DFT results

At the PBEsol level, Ca3Ga5 (Cmcm) (r2SCAN structure, axes a < b < c) shows a ballistic conductance per area (across the (111) plane) of 0.312 ×10¹⁵ S/m². According to HSE06, orthorhombic Pd2As (Cmc21, No. 36) (r2SCAN structure, axes a < c < b) has a ballistic conductance per area (across the (111) plane) of 0.271 ×10¹⁵ S/m². At the r2SCAN + SOC level, RhAs (Pnma) (r2SCAN structure, axes b < a < c) shows a ballistic conductance per area (across the (001) plane) of 0.414 ×10¹⁵ S/m², a ballistic conductance per area (across the (100) plane) of 0.277 ×10¹⁵ S/m², a ballistic conductance per area (across the (010) plane) of 0.342 ×10¹⁵ S/m², a ballistic conductance per area (across the (110) plane) of 0.332 ×10¹⁵ S/m², a ballistic conductance per area (across the (101) plane) of 0.351 ×10¹⁵ S/m² and a ballistic conductance per area (across the (011) plane) of 0.372 ×10¹⁵ S/m². According to HSE06, tetragonal Zr2PdH2 (I4/mmm, No. 139) (r2SCAN structure) has a ballistic conductance per area (across the (001) plane) of 0.722 ×10¹⁵ S/m², a ballistic conductance per area (across the (100) plane) of 0.766 ×10¹⁵ S/m², a ballistic conductance per area (across the (110) plane) of 0.782 ×10¹⁵ S/m², a ballistic conductance per area (across the (101) plane) of 0.781 ×10¹⁵ S/m² and a ballistic conductance per area (across the (111) plane) of 0.794 ×10¹⁵ S/m². At the HSE06 level, C49 ZrSi2 (remark: not checked against measurements) shows a ballistic conductance per area (across the (001) plane) of 0.372 ×10¹⁵ S/m², a ballistic conductance per area (across the (100) plane) of 0.331 ×10¹⁵ S/m², a ballistic conductance per area (across the (010) plane) of 0.205 ×10¹⁵ S/m², a ballistic conductance per area (across the (110) plane) of 0.327 ×10¹⁵ S/m², a ballistic conductance per area (across the (101) plane) of 0.344 ×10¹⁵ S/m² and a ballistic conductance per area (across the (011) plane) of 0.367 ×10¹⁵ S/m². At the r2SCAN level, CrB-type HfAl (remark: not checked against measurements) shows a ballistic conductance per area (across the (001) plane) of 0.432 ×10¹⁵ S/m², a ballistic conductance per area (across the (100) plane) of 0.831 ×10¹⁵ S/m², a ballistic conductance per area (across the (010) plane) of 0.410 ×10¹⁵ S/m², a ballistic conductance per area (across the (110) plane) of 0.813 ×10¹⁵ S/m², a ballistic conductance per area (across the (101) plane) of 0.743 ×10¹⁵ S/m² and a ballistic conductance per area (across the (011) plane) of 0.428 ×10¹⁵ S/m². At the r2SCAN level, rhombohedral Bi3Se4 (R-3m, No. 166) (r2SCAN structure) (remark: without dispersion, so weakly bound layers or chains may lie too far apart) shows a ballistic conductance per area (across the (0001) plane) of 0.104 ×10¹⁵ S/m², a ballistic conductance per area (across the (10-10) plane) of 0.262 ×10¹⁵ S/m², a ballistic conductance per area (across the (11-20) plane) of 0.273 ×10¹⁵ S/m² and a ballistic conductance per area (across the (10-11) plane) of 0.260 ×10¹⁵ S/m². At the r2SCAN level, orthorhombic CaMgPd (Pnma, No. 62) (r2SCAN structure, axes b < a < c) shows a ballistic conductance per area (across the (111) plane) of 0.488 ×10¹⁵ S/m². At the LAK level, L10 VRh (r2SCAN structure) (remark: the lattice has imaginary phonons at 295 K in one or more functionals) shows a ballistic conductance per area (across the (001) plane) of 1.19 ×10¹⁵ S/m², a ballistic conductance per area (across the (100) plane) of 1.33 ×10¹⁵ S/m², a ballistic conductance per area (across the (110) plane) of 1.49 ×10¹⁵ S/m², a ballistic conductance per area (across the (101) plane) of 1.41 ×10¹⁵ S/m² and a ballistic conductance per area (across the (111) plane) of 1.50 ×10¹⁵ S/m². At the r2SCAN level, CsCl-type RhAl (remark: not checked against measurements) shows a ballistic conductance per area (across the (001) plane) of 0.470 ×10¹⁵ S/m², a ballistic conductance per area (across the (110) plane) of 0.413 ×10¹⁵ S/m², a ballistic conductance per area (across the (111) plane) of 0.420 ×10¹⁵ S/m² and a ballistic conductance per area (mean over all planes) of 0.433 ×10¹⁵ S/m². At the r2SCAN level, SrZn5 (P6/mmm) (r2SCAN structure) shows a ballistic conductance per area (across the (0001) plane) of 0.588 ×10¹⁵ S/m², a ballistic conductance per area (across the (10-10) plane) of 0.536 ×10¹⁵ S/m², a ballistic conductance per area (across the (11-20) plane) of 0.563 ×10¹⁵ S/m² and a ballistic conductance per area (across the (10-11) plane) of 0.643 ×10¹⁵ S/m². According to PBEsol, cubic Li2PdGa (F-43m, No. 216) (r2SCAN structure) has a ballistic conductance per area (across the (001) plane) of 0.934 ×10¹⁵ S/m², a ballistic conductance per area (across the (110) plane) of 0.886 ×10¹⁵ S/m² and a ballistic conductance per area (across the (111) plane) of 0.902 ×10¹⁵ S/m². At the r2SCAN + SOC level, rhombohedral La2CCl (R-3m, No. 166) (r2SCAN structure) shows a ballistic conductance per area (across the (0001) plane) of 0.186 ×10¹⁵ S/m², a ballistic conductance per area (across the (10-10) plane) of 0.417 ×10¹⁵ S/m², a ballistic conductance per area (across the (11-20) plane) of 0.424 ×10¹⁵ S/m² and a ballistic conductance per area (across the (10-11) plane) of 0.413 ×10¹⁵ S/m². According to LAK, bcc Cs (r2SCAN structure) has a ballistic conductance per area (across the (001) plane) of 0.242 ×10¹⁵ S/m², a ballistic conductance per area (across the (110) plane) of 0.236 ×10¹⁵ S/m² and a ballistic conductance per area (across the (111) plane) of 0.242 ×10¹⁵ S/m². According to r2SCAN + SOC, alpha-TiAu (r2SCAN structure) has a ballistic conductance per area (across the (001) plane) of 0.311 ×10¹⁵ S/m², a ballistic conductance per area (across the (100) plane) of 0.631 ×10¹⁵ S/m², a ballistic conductance per area (across the (110) plane) of 0.587 ×10¹⁵ S/m², a ballistic conductance per area (across the (101) plane) of 0.573 ×10¹⁵ S/m² and a ballistic conductance per area (across the (111) plane) of 0.558 ×10¹⁵ S/m². According to r2SCAN + SOC, breithauptite (NiSb) (P63/mmc, No. 194) (r2SCAN structure) has a ballistic conductance per area (across the (0001) plane) of 0.772 ×10¹⁵ S/m², a ballistic conductance per area (across the (10-10) plane) of 0.748 ×10¹⁵ S/m², a ballistic conductance per area (across the (11-20) plane) of 0.751 ×10¹⁵ S/m² and a ballistic conductance per area (across the (10-11) plane) of 0.726 ×10¹⁵ S/m².